Computed values

Compound; Symmetry; System; Functional; Remark; Result
LuAl; Pbcm; r2SCAN structure, axes c < a < b; PBEsol; -; ballistic conductance per area (across the (111) plane) 0.381 ×10¹⁵ S/m²
clean Cu(111); -; Zr atom (bonded to 4 Cl, and to 5 Cu of the surface) of intact adsorbed ZrCl4, coverage 1.14 per nm²; RPBE ΔSCF on r²SCAN+rVV10 geometries; "its lab check passed, but had no case like this; its calibration, in a metal, may not carry over; less sure for a transition metal in a compound"; core-level Zr 3d5/2 binding energy (from the Fermi level, calibrated to one measured line) 180.43 eV
indium zinc oxide (amorphous, 1 In per 3 Zn); -; "In atom (neighbours O at 2.07, 2.11, 2.18 and 2.21 Å; nearest metal Zn at 3.12 Å; 1.87 Å from the defect) with the most spin in its sphere at an O vacancy (charge +1; the missing O was bonded to 1 In and 3 Zn; nearest metals In at 1.9 Å, Zn at 2.2 Å, Zn at 2.5 Å, Zn at 2.5 Å and In at 3.3 Å)"; LAK on r²SCAN geometries; "a learned potential made the glass; it may ionize in a larger cell; this form is never the stable one in HSE06"; "net s spin on the atom (in its PAW sphere) 0.108 electrons; net p spin on the atom (in its PAW sphere) 0.071 electrons; net d spin on the atom (in its PAW sphere) 0.002 electrons"
OH-terminated amorphous SiO2 (4.1 OH nm⁻²); -; "HfCl4 adsorbed on a full inhibitor layer of (dimethylamino)trimethylsilane (bound by SiMe3(NMe2) + H* → SiC3H9* + C2H7N; 2.8 per nm²), less one molecule per cell,, 1.45 nm² cell, gas at 10 Pa"; transition-state theory on rev-vdW-DF2//r²SCAN+rVV10; "not checked against measurements; one patch of a glass that a learned potential made; the slab has a lower form; with estimated vibrations"; log10 of the equilibrium fractional coverage by the intact molecule, ignoring reactions (250 °C) -6.7
the aqueous equilibrium [As(OH)3] + C4H6O6 ⇌ [As(C4H4O6)(OH)] + 2 H2O; -; ligand, in any protonation state: L-tartrate; PBE0-D3(BJ)/SMD//B3LYP-D4 with no outer waters; not checked against measurements, and ωB97M-V/SMD's mean absolute error on binding constants is 8.1 log units; log10 of the equilibrium constant at 25 °C 0.9
amorphous multicomponent oxide with In, Ga and Zn cations in a mole ratio of 5:1:6; -; "O atom (bonded to 1 In and 2 Zn; to 2 In and 2 Zn without the defect; 2.61 Å from the defect) at an O vacancy holding one H (charge -1; as H on metal; the missing O was bonded to 4 In; nearest metals In at 1.7 Å, In at 2.2 Å, In at 2.3 Å, In at 2.6 Å and In at 3.7 Å)"; LAK on r²SCAN geometries; "such values missed their lab check; a learned potential made the glass; it may ionize in a larger cell; metals trap two of the electrons, and in HSE06 such forms are almost never as stable as charge +1"; quadrupole coupling C_Q of ¹⁷O 4.34 MHz
isolated neutral Ba–Au atom pair; -; lowest electronic state found, head-on collision, by centre-of-mass energy; scalar-relativistic Hartree-Fock; not checked against measurements; "distance of closest approach (at 1 eV) 2.273 Å; distance of closest approach (at 3 eV) 2.128 Å; distance of closest approach (at 10 eV) 1.854 Å; distance of closest approach (at 30 eV) 1.583 Å; distance of closest approach (at 100 eV) 1.291 Å; distance of closest approach (at 300 eV) 1.042 Å"
aqueous cleavage of the Si-O bond of Si(OPO(OH)2)(OSiH3)2-OSiH3 (a cluster model of SiO2) by water (helped by H3PO4); -; 3 further explicit waters, etchant at 1 mol/L, associative path; ωB97M-V/SMD//B3LYP-D4; this method missed its lab check; "gas-phase electronic part of the Gibbs energy barrier at 25 °C -9.3 kJ/mol; continuum solvation part of the Gibbs energy barrier at 25 °C 56.2 kJ/mol; zero-point part of the Gibbs energy barrier at 25 °C -10.4 kJ/mol; thermal enthalpy part of the Gibbs energy barrier at 25 °C -4.2 kJ/mol; entropic (-TΔS) part of the Gibbs energy barrier at 25 °C 11.7 kJ/mol"
amorphous In-Ga-Zn oxide (In:Ga:Zn = 4:2:3); -; "O atom (bonded to 1 In and 2 Zn; 3.91 Å from the defect) at an O vacancy holding one H (charge +1; as H on metal; the missing O was bonded to 2 In and 2 Zn; nearest metals In at 2.0 Å, Zn at 2.2 Å, In at 2.3 Å, Zn at 2.6 Å and In at 3.4 Å)"; r²SCAN; "such values missed their lab check; a learned potential made the glass"; "quadrupole coupling C_Q of ¹⁷O 4.90 MHz; field-gradient asymmetry η 0.35"
Rh; Fm-3m; self-supporting film (orientation (111), thickness 1.76 nm), 8 atomic layers, with 8 N atoms/nm² adsorbed in an ordered layer on the top face; r²SCAN; "this method missed its lab check on elements' work functions; magnetic here, unlike the bulk, perhaps spuriously; the adsorbed layer is unstable against desorbing as molecules"; work function (mean of the top and bottom faces) 5.60 eV
indium zinc oxide (amorphous, 1 In per 1 Zn); -; "O atom (bonded to 4 In; 3.77 Å from the defect) at interstitial H (charge -1; as H on metal; nearest metals Zn at 1.7 Å, Zn at 1.8 Å, In at 2.8 Å, Zn at 2.9 Å and Zn at 3.1 Å)"; HSE06 on r²SCAN geometries; "such values missed their lab check; a learned potential made the glass; usually not the lowest form at this charge"; quadrupole coupling C_Q of ¹⁷O 1.47 MHz
elementary step CCHCCO* + * → CCHC* + CO* on Ru(10-15); -; -; optB88-vdW//rev-vdW-DF2; the same calculation in rev-vdW-DF2 missed its lab check; activation barrier from the adsorbed reactant 0.36 eV
gaseous ZnCl2(thf); -; name: dichloro(tetrahydrofuran)zinc; binary-encounter-Bethe (BEB) theory on Hartree-Fock orbitals with an ωB97M-V threshold; not checked against measurements; "total electron-impact ionization cross section at 100 eV 19.1 Å²; total electron-impact ionization cross section at 200 eV 15.6 Å²; total electron-impact ionization cross section at 500 eV 9.50 Å²; total electron-impact ionization cross section at 1000 eV 5.89 Å²"
ZrO2:Mg (Pca2₁, 3.12% cation-site substitution, 1.56% of O sites vacant for charge balance); -; (001) film at 0% biaxial strain, one quasi-random Zr31MgO63 cell, uniform polarization reversal with oxygen crossing the cation planes, through Pbcm; HSE06 on r²SCAN+rVV10 geometries; -; computed band gap (at the transition state) 4.89 eV
electron-impact ion-pair formation from gas-phase PClBr2 giving PBr2⁺ and Cl⁻; -; -; ωB97M-V//ωB97X-D3(BJ); not checked against measurements; thermochemical threshold energy at 0 K 8.04 eV
a free-standing (100) film of 6 cation layers cut from antipolar orthorhombic (Pbca) Hf0.5Zr0.5O2; -; indexed on a 10.0 × 5.2 × 5.1 Å cell, Hf and Zr in alternate planes, in-plane lattice relaxed, with areas as cut, bare; LDA on r²SCAN+rVV10 geometries; not checked against measurements; "surface energy (mean of both faces) 2.05 J/m2; energy relative to the bulk monoclinic (P21/c) phase 593.0 meV per cation; energy of the crystal that it was cut from relative to the bulk monoclinic (P21/c) phase 26.8 meV per cation; magnitude of the difference between its faces' vacuum levels 0.00 eV"
InGaZnO4 (amorphous, low density, 4.75 g/cm³); -; O atom (bonded to 2 Ga and 1 Zn at 1.84 to 1.95 Å), defect-free, quenched sample 5; r²SCAN with semicore states; "such values missed their lab check; a learned potential made the glass"; quadrupole coupling C_Q of ¹⁷O 5.07 MHz
CH3N(CH2)CHCHN(CH2)CH3 on δ-Ni2Si(100), Ni-terminated, in the b < a < c axis setting; -; -; RPBE//rev-vdW-DF2; the same calculation in rev-vdW-DF2 missed its lab check; formation energy (against CH4(g), NH3(g) and H2(g)) 8.09 eV
SiF2I2_ad → SiF2I_ad + I_ad on RhSi(011) (MnP-type, Si-terminated, axes b < a < c); -; -; harmonic transition-state theory on RPBE//rev-vdW-DF2; the reactant is unbound in this method, so this means little; "log10 of the forward rate constant in s⁻¹ (200 °C) 10.4; log10 of the forward rate constant in s⁻¹ (300 °C) 10.8; log10 of the forward rate constant in s⁻¹ (400 °C) 11.2"
layered hexagonal (held flat) GaN with Nd on 16.7% of the cation sites; -; stress-free, one quasi-random Ga40Nd8N48 cell; r²SCAN; "the same calculation in HSE06 missed its lab check; 4f levels left out"; computed band gap (counting any defect levels) 1.53 eV
OH-terminated amorphous TiO2 (4.1 OH nm⁻²); -; "reaction C6H11* + H2 → C6H12 + H* at a full inhibitor layer of 3-hexyne (bound by hexyne + H* → C6H11*; 2.7 per nm²), 1.46 nm² cell"; rev-vdW-DF2//r²SCAN+rVV10; "r2SCAN+rVV10 missed its lab check on layers' densities and losses; one patch of a glass that a learned potential made"; "activation barrier (from the adsorbed state) 3.06 eV; transition-state energy (relative to the separated reactants) 2.98 eV; reaction energy (from the separated reactants to the adsorbed products) -0.66 eV; reaction energy (from the separated reactants to the separated products) -0.15 eV; desorption energy of the gaseous product 0.52 eV"
Pt(111), with a quarter layer of O in fcc hollows (2×2); -; reaction RuCp2 → C10H9Ru* + H* (dissociative adsorption), 1.07 nm² cell; RPBE//r²SCAN+rVV10; "r2SCAN+rVV10 missed its lab check on barriers; a higher saddle may lie on the way; its electronic state is in doubt; the saddle covers only a later part of the step"; "activation barrier (from the start of the path) 0.05 eV; transition-state energy (relative to the separated reactants) 0.87 eV; reverse barrier -0.03 eV; overall barrier (largest rise from any state to a later one) 0.90 eV"
diamond cubic Si; Fd-3m; point defect Zr_Si; r²SCAN; -; "unpaired electrons (charge +2) 0.0; unpaired electrons (charge +1) 1; unpaired electrons (charge 0) 0.0; local moment on the Zr atom (charge +1, in its PAW sphere) 0.27 μB"
clean Ag(111); -; ordered monolayer of the thiol C2H6S (R-SH → RS* + ½ H2, R = ethyl), 3.97 molecules per nm², 2 per cell; optB88-vdW on rev-vdW-DF2 geometries; "not checked against measurements; without the metal adatoms that real thiolates bind"; reaction energy per molecule (from the uncoated surface and the gas, negative if favourable) -0.86 eV
Al; Fm-3m; defect pair of interstitial hydrogen and off-center fluorine substituting for aluminum, 108-site supercell, 3.05 Å apart, sharing no host neighbours, F beside 3 Al, H beside 3 Al; r²SCAN; "not checked against measurements; may include binding to the vacancy beside F; the interaction reaches far, so further shells and periodic images may matter"; binding energy (positive if they attract) 0.435 eV
wurtzite AlN containing 33.3 at.% indium relative to total cations; -; (0001) film at +1% biaxial strain, one quasi-random Al32In16N48 cell, uniform polarization reversal through the layered hexagonal structure; r²SCAN+rVV10; not checked against measurements; "switching barrier 457.1 meV per formula unit; energy of the reversed state relative to the start, with the dopants left in place -0.2 meV per formula unit; spontaneous polarization (half the charge switched along c) 121.2 μC/cm²"
a-BN (sp²); -; one NH3 molecule, at one cell's bottleneck, in a ring of 8 B and 8 N atoms, centred 2.24 Å from the nearest atom of the undisturbed glass, closest contact H to N 2.07 Å, at the transition state; r²SCAN+rVV10; "the glass is a bond-switching model; for the intact gas, which may also react with the glass; a lower path may be missing"; "harmonic wavenumber of the guest with the glass held still (7th highest mode) 530 cm-1; harmonic wavenumber of the guest with the glass held still (8th highest mode) 470 cm-1; harmonic wavenumber of the guest with the glass held still (9th highest mode) 400 cm-1; harmonic wavenumber of the guest with the glass held still (10th highest mode) 360 cm-1; harmonic wavenumber of the guest with the glass held still (11th highest mode) 300 cm-1"
CH2OH* → HCHO* + H* on the Al-terminated Al3Ta(110) surface; -; -; r²SCAN+rVV10//rev-vdW-DF2; the same calculation in rev-vdW-DF2 missed its lab check; activation barrier from the adsorbed reactant 0.68 eV
AlSb; F-43m; intrinsic stacking fault on (111), under 2% compressive biaxial strain in the plane, repeated every 50 Å; HSE06 on r²SCAN geometries; "not checked against measurements; a shift away from the gap comes only from the repetition"; "computed band gap narrowing 0.006 eV; valence band edge relative to the perfect crystal's 0.026 eV; conduction band edge relative to the perfect crystal's 0.020 eV"
Ga/1T-HfS2 monolayer with one upper-face S monovacancy (one Ga atom, no substrate); -; -; HSE06+rVV10 on r²SCAN+rVV10 geometries; the same calculation in r2SCAN+rVV10 missed its lab check; "binding energy (at its deepest site, against the free atom, positive if bound) 2.52 eV; energy relative to the free atom (at the transition state for passing through) 0.12 eV; energy relative to an adatom on the pristine sheet (at its deepest site) -0.32 eV; energy relative to an adatom on the pristine sheet (at the transition state for passing through) 2.33 eV"
NiSi2; Fm-3m; randomly placed Ni vacancies, 2.9 per 100 lattice sites, or 9% of the Ni sites, atoms at rest, averaged over directions; r²SCAN + Kubo-Greenwood on PBEsol geometries; not checked against measurements; "residual resistivity 30.4 μΩ cm; residual resistivity per defect concentration 10 μΩ cm per % of sites"
anatase TiO2 co-doped with 2 In and 2 Ta on Ti sites per 8 formula units; -; lowest arrangement found, stress-free, space group P-1, the ideal anatase cell's axes a ≤ b, single domain at 0 K and fixed strain; r²SCAN+rVV10 with PBEsol's Born charges and ε∞; this method missed its lab check; "permittivity between fields of ±1 MV/cm (along b) 44.6; polarization induced by 1 MV/cm (along b) 3.86 μC/cm²; energy density stored at 1 MV/cm (along b) 1.90 J/cm³"